First-principles data

Calculations on Ag2AlGaZr2 in P-6m2, #187 with r²SCAN+SOC (remark: doubtful: it includes the strain energy of another functional's geometry) yield an alloy formation enthalpy from the P-6m2 parent compounds ZrAgAl and ZrAgGa of 0.465 meV atom⁻¹.